r²SCAN gives AgBrF4 (I4/mcm, #140) a magnetization M of 0.00 μB/atom.

r2SCAN+rVV10 gives Fe2KSe2 (C2/m, #12) a computed band gap of 0.00 eV.

r²SCAN gives BaCrMn3As3 (Cmme) a magnetization M of 0.00 μB/atom.

r2SCAN+rVV10 gives NbCsN2 (Fd-3m, #227) a magnetization M of 0.00 μB/atom.

HSE06 gives YTlTe2 (R-3m, #166) a computed band gap of 1.03 eV.

r2SCAN+rVV10 gives SnHgAg2Te4 (I-4, #82) a magnetization M of 0.00 μB/atom.

r²SCAN predicts that CuB9N9I (P-6, #174) has an enthalpy of formation of -1.25 eV atom⁻¹.

r²SCAN gives RbLi3Br4 (Pmn21) a volume of 29.9 Å³/atom.

r²SCAN gives GaFe2Sc (Fm-3m, #225) (no spin) an enthalpy of formation of 0.20 eV atom⁻¹.

r²SCAN gives Zr2Np3Si4 (P21/c, #14) a magnetization M of 1.60 μB/atom.

r²SCAN gives Cu5Rb2S6 (P-4m2, #115) a volume of 20.6 Å³/atom.

r²SCAN gives ReGdB2 (Pnma, #62) a volume of 12.8 Å³/atom.